Calculated properties

CsLa2O4Rb [#187] (-2% uniaxial strain along [1-100]) was studied in PBEsol, where its me* equals 0.62 m_e.

InHOSe [P21/m] was studied in EV93, where its me* equals 0.23 m_e.

Pb2Cd2ZnSe5 [Cm] was studied in PBEsol, where its me* equals 0.87 m_e.

Within SOGGA, AgAsKRb [#11] is found to have a me* of 0.26 m_e.

C5H4N2O2 [#11] (at 3 GPa) was studied in HISS, where its me* equals 2.34 m_e.

AsGa3In3Sb5 [#6] was studied in r2SCAN+D3(BJ) (remark: doubtful: the gap is so narrow that the bands may be inverted), where its me* equals 0.02 m_e.

Within HSE06, In4MgSe8Zn [#160] is found to have a me* of 0.08 m_e.

Ba2SnTe3 [#15] (-1.5% biaxial strain in the (001) plane) was studied in AM05, where its me* equals 0.26 m_e.

Within rev-vdW-DF2, C6H14F2N2O10Sn2 [#2] (at 3 GPa) (remark: doubtful) is found to have a me* of 2.10 m_e.

Within PBEsol, AlGa4In2P7 [#160] is found to have a me* of 0.11 m_e.

Within WC, a sheet of WMoS3Se is found to have a me* of 0.40 m_e.

Measurements on SiO2 (amorphous) find an electron mass of 0.5 m_e (film, tunnelling effective mass, thermally grown thin oxide, Fowler-Nordheim tunnelling). SiO2 [P212121] (+2% biaxial strain in the (010) plane, other dimensions held) was studied in PBEsol, where its me* equals 0.55 m_e.

Within r2SCAN, O4TaY [#36] (-3% uniaxial strain along [001]) (remark: doubtful) is found to have a me* of 1.71 m_e.

C9H3BCl4F2N2 [P-1] (at 3 GPa) was studied in HSE06+D3(BJ), where its me* equals 2.06 m_e.

Within r2SCAN+D4, C28H24N2O4S4 [P-1] (at 0.5 GPa) is found to have a me* of 2.00 m_e.

Within TM, MnNa2O6Te [#146] (spins ferromagnetic) (remark: doubtful) is found to have a me* of 1.13 m_e.

Within r2SCAN, KMgCuTe2 [P2/c] is found to have a me* of 0.49 m_e.

Within PBEsol, RbY2TlSe4 [P-6m2] (+1% biaxial strain in the (11-20) plane) (remark: doubtful) is found to have a me* of 0.66 m_e.

Al2InN4Y [#156] was studied in AK13, where its me* equals 0.36 m_e.

Within rev-vdW-DF2, CuBiO2 [Pma2] (remark: doubtful) is found to have a me* of 0.61 m_e.

Within r2SCAN, HgO2Zn [#166] (-1.6% biaxial strain in the (10-10) plane) (remark: doubtful: a label or description may not fit the structure that was computed) is found to have a me* of 0.41 m_e.

Within PBEsol, AcBiCd2O6 [#146] is found to have a me* of 0.25 m_e.

F6K2LaNa [#87] (-1.5% biaxial strain in the (001) plane) was studied in PBEsol, where its me* equals 0.56 m_e.

Within r2SCAN, MgPb2Te6Zn3 [#156] is found to have a me* of 0.49 m_e.